Simulation summary

According to PBEsol+SOC, Co8Mo (I4/mmm, #139) (remark: doubtful) has a DOS within ~0.2 eV of EF of 1.271 states/eV per atom, a maximum spin magnetic moment on a single atom of 1.254 μB and a largest absolute orbital contribution to an atom's magnetic moment of 0.055 μB.
At the HSE06 hybrid DFT level, a (110) film of HfO2 (about 11 Å thick, with S for the outermost O) shows an EA of 3.53 eV.
At the HSE06 hybrid DFT level, rutile (titania) shows a calculated energy band gap of 3.44 eV. As measured, it has a band gap of 3.02 eV (rutile, direct).
At the r2SCAN meta-GGA level, Y3AsS2 (11-20) (P-3m1, #164) (9.8 Å film) shows a ⟨dNN⟩ of 2.727 Å, a film thickness t from the outermost nuclear positions of 8.433 Å and a minimum atomic pair distance r_min of 2.633 Å.
According to r2SCAN meta-GGA, SnNiSb (Pmn21, #31) has a DOS within ~0.2 eV of EF of 0.288 states/eV per atom.
At the vdW-DF3-opt1 level, ZnNiBaAs2 (I-4m2, #119) shows a DOS within ~0.2 eV of EF of 0.584 states/eV per atom.
According to HSE06 hybrid DFT, Co2MgO3 (Immm, #71) (remark: not the ground state) has a maximum spin magnetic moment on a single atom of 2.700 μB.
According to LAK, Nb2PbBaO6 (P4/mmm, #123) has a DOS within ~0.4 eV of EF of 0.303 states/eV per atom.
At the TM level, HgSbAs (11-20) (R3m, #160) (3.9 Å film) shows an electron work function of 4.54 eV.
According to DFT (PBEsol), a neutral Mg vacancy (6-fold site) in MgV2O4 (R3m) (28-atom cell) has a mean outward displacement of first-shell atoms from the defect site of 0.151 Å and a maximum change in position of a host atom of 0.182 Å.
According to HSE06 hybrid DFT, the neutral V_Ag defect (site 3 of 3) in Sn3ZnAg4Sr2 (P-4m2, #115) (30-atom cell, from the pure elements) (remark: doubtful: it includes the strain energy of another functional's geometry) has a ΔEf of 0.32 eV.
According to SOGGA, GaMg8 (001) (I4/mmm, #139) (8.8 Å film) (remark: doubtful) has a DOS within ~0.2 eV of EF of 0.497 states/eV per atom.